DFT results

Crystal  System  Functional  Remark  ¹¹⁵In NQCC (C_Q) [MHz]
amorphous InGaZnO4 of low density (5.24 g/cm³)  In atom (bonded to 5 O at 2.05 to 2.20 Å) (the higher in coupling of 2 such), defect-free, quenched sample 1  LAK on r2SCAN geometries  such values missed their lab check, which had only other elements; a learned potential made the glass  165